Calculated properties

With r2SCAN, we obtain for a Ga atom (bonded to 5 O; 3.41 Å from the defect) at interstitial H (charge -1; as H on metal; nearest metals Zn at 1.6 Å, Zn at 1.8 Å, Ga at 2.8 Å, Ga at 3.0 Å and In at 3.1 Å) in melt-quenched amorphous InGaZnO₄ (quench rate 3 K/ps) (remark: such values missed their lab check; a learned potential made the glass; usually not the lowest form at this charge) a quadrupole coupling C_Q of ⁷¹Ga of 11.2 MHz and a field-gradient asymmetry η of 0.75.